First-principles data

non-crystalline GeSe2, reaction Se-Se + H2 → Se-H + H-Se of one molecule with one Se-Se bond, at one 2.34 Å bond picked as typical, with the attacked Se bonded to 1 Se and 1 Ge, and the leaving Se to 1 Se and 1 Ge at an angle of 102° to the bond, with the molecule beside it, before it reacts; r²SCAN+rVV10 (remark: a learned potential made the glass); net Bader charge of the selenium atom under attack: -0.24 e; Bader charge on the leaving Se atom: -0.21 e; QTAIM charge of the molecule's attacking H atom: -0.02 e; Bader charge of the transferred hydrogen: -0.02 e